First-principles data

* ScCu2GaO4 (#164), cell parameters taken from ScCu2InO4: r2SCAN meta-GGA softest optical mode frequency at q = 0 (negative if unstable) 59.43 cm-1
* CoGe (cobalt monogermanide) (#164): DFT (PBEsol) average volume per atom 13.8 Å^3/atom